Relaxed structures from a DFT study of one impact of a neutral 15 eV Ar atom on bare amorphous Al2O3; incident along the normal, aimed at a point 0.1 Å from the highest atom, on a line that passes 0.10 Å from O at the top and 1.49 Å from Al 0.5 Å below the top

They can include metastable forms, forms that only their symmetry keeps from distorting, and reference structures, such as a clean host or a free molecule. Many lattices were held, and may come from another functional. Learned potentials proposed many of the starting structures, and made any amorphous part.

A slab after an impact (72 Al, 12 H and 114 O atoms), relaxed in r2SCAN with the first 60 atoms held:
198
Lattice="10.2898 10.699 0 -10.437 10.699 0 0 0 24.1" pbc="T T F"
H 0.559 4.656 2
H 0.485 15.355 2
H -0.83 11.412 2.199
H 9.533 11.412 2.199
H -4.731 10.403 2.731
H 5.632 10.403 2.731
O 0.467 5.129 2.829
O -0.616 10.666 2.761
O 9.748 10.666 2.761
O 0.393 15.828 2.829
H -1.147 6.821 3.071
H -1.221 17.52 3.071
O -5.282 10.394 3.52
O 5.081 10.394 3.52
H -4.587 14.024 3.611
H 5.776 14.024 3.611
O -1.696 6.339 3.703
H -9.363 10.731 3.696
H 1 10.731 3.696
O -1.77 17.038 3.703
O -0.469 2.857 3.856
O -3.055 9.059 3.923
O 7.309 9.059 3.923
O -0.542 13.556 3.856
O -3.043 11.811 4.008
O 7.321 11.811 4.008
O -5.227 13.43 4.013
O 5.137 13.43 4.013
O 2.407 3.369 4.13
Al -0.915 4.684 4.081
Al 1.776 5.05 4.104
O 2.843 6.349 4.106
Al -1.723 10.293 4.097
Al 8.641 10.293 4.097
O 2.334 14.068 4.13
Al -0.988 15.383 4.081
Al 1.702 15.749 4.104
O 2.77 17.048 4.106
O -8.729 11.228 4.281
O 1.634 11.228 4.281
Al 1.059 2.227 4.485
Al 0.985 12.926 4.485
O -2.481 4.029 4.639
Al -4.743 11.76 4.626
Al 5.621 11.76 4.626
O -2.555 14.728 4.639
O -0.754 8.793 4.656
O -0.828 19.492 4.656
Al -1.891 2.212 4.85
Al -4.665 9.097 4.78
Al 5.698 9.097 4.78
Al -1.964 12.911 4.85
Al -2.292 7.673 4.858
Al -2.366 18.371 4.858
O -6.587 9.044 5.201
O 3.776 9.044 5.201
O 0.419 4.942 5.326
Al -6.573 13.875 5.336
Al 3.79 13.875 5.336
O 0.345 15.641 5.326
Al -7.233 7.419 5.383
Al 3.142 7.381 5.445
Al -7.427 10.631 5.438
O -1.049 11.423 5.44
O 9.317 11.426 5.39
Al 2.924 10.632 5.533
O -6.412 12.058 5.473
O 3.961 12.059 5.508
O -4.07 7.562 5.581
O 6.358 7.555 5.575
O -4.436 10.429 5.973
O 5.963 10.395 6.026
Al -3.472 4.162 6.14
Al -3.557 14.838 6.133
O 0.821 2.32 6.233
Al -0.058 8.277 6.168
O 0.745 13.02 6.234
O -5.291 14.838 6.208
O 5.056 14.891 6.215
Al -0.113 18.971 6.158
O 1.54 18.373 6.255
O -1.361 7.109 6.365
O 1.608 7.633 6.359
O -1.395 17.788 6.374
O 7.527 13.242 6.545
O 2.747 4.06 6.616
O -2.794 13.274 6.584
O 2.679 14.727 6.619
Al 0.208 0.618 6.703
O 4.123 6.619 6.675
Al 0.915 14.708 6.727
Al 0.973 4.015 6.777
O -6.418 6.765 6.81
Al 0.147 11.319 6.809
O -8.425 10.642 6.887
O 1.945 10.664 7.012
O -3.093 5.549 7.119
Al -4.535 6.841 7.228
Al 5.862 6.857 7.215
O -3.187 16.184 7.193
O -0.491 20.345 7.187
O -0.398 9.616 7.251
Al 4.011 4.923 7.643
Al -4.488 10.083 7.685
Al 3.929 15.51 7.697
Al -1.591 16.716 7.739
Al -1.409 6.031 7.793
Al 5.913 10.011 7.756
O -0.29 15.371 7.909
Al 2.202 17.951 7.908
O -0.205 4.593 8.011
Al -2.349 12.447 8.031
Al 7.964 12.497 8.048
Al 1.835 7.177 8.087
O -0.618 1.362 8.16
O 6.438 8.305 8.21
O -4.165 8.373 8.223
O -3.037 10.87 8.298
O -0.627 12.131 8.259
O 0.089 7.322 8.496
O 0.433 18.283 8.515
O 2.473 5.631 8.648
O -5.181 5.868 8.64
O 4.405 10.438 8.624
Al -7.762 10.456 8.572
O -5.907 10.65 8.618
O 7.15 11.026 8.564
O 2.416 16.306 8.627
O 5.213 5.962 8.686
O -5.913 14.135 8.733
Al 2.49 10.331 8.78
O 4.427 14.063 8.79
Al -0.233 19.94 8.845
O -7.531 8.627 8.865
Al -0.339 8.988 8.899
O 2.56 8.467 9.017
O -8.108 12.306 9.031
O -1.73 17.503 9.347
Al 0.623 1.458 9.433
O 2.159 12.069 9.442
O 7.461 13.492 9.438
O -1.847 5.802 9.507
O -9.44 10.425 9.474
O 0.741 10.163 9.596
O -3.077 12.962 9.628
Al -0.292 15.016 9.651
Al 7.324 7.977 9.801
O -1.84 9.029 9.815
Al 0.32 11.877 9.844
Al -0.514 4.597 9.915
Al -3.494 8.398 9.891
O 8.754 9.172 9.868
Al -7.045 13.354 9.865
Al -4.644 13.724 9.908
Al 5.794 13.882 9.932
Al 3.36 13.202 9.971
O -1.96 15.114 10.035
Al -2.519 10.7 10.055
O -0.072 2.832 10.231
Al 7.715 10.539 10.242
Al -0.091 17.78 10.15
Al 2.37 5.395 10.423
Al -5.264 6.037 10.371
Al 5.168 6.041 10.409
Al 4.841 10.573 10.397
Al -5.629 10.715 10.44
O 0.027 13.532 10.447
Al 2.307 16.073 10.408
O 6.314 9.567 10.614
O -4.033 9.984 10.62
O 4.917 12.388 10.606
O 0.549 16.218 10.577
Al -7.687 8.381 10.68
O -5.67 12.461 10.652
O 0.666 5.59 10.798
Al 2.72 8.32 10.836
Al -1.709 2.602 10.923
O 2.764 3.83 10.883
O -4.317 4.633 10.934
O 3.578 6.663 10.947
O -3.954 7.08 10.855
O -1.32 11.607 10.896
O 2.846 14.549 10.889
O -4.671 15.141 10.934
O 3.424 17.4 10.88
Al -1.737 13.393 11.026
O -3.698 17.421 11.01
Al -2.668 5.72 11.147
O -6.875 9.815 11.149
O 3.462 9.847 11.075
O 0.932 18.794 11.07
O 8.364 11.677 11.301
Al -3.022 15.655 11.332
O -1.697 4.226 11.441
Al -0.025 6.959 11.664
O 1.242 8.053 11.672
O -1.629 6.804 12.096
O -2.444 14.326 12.317
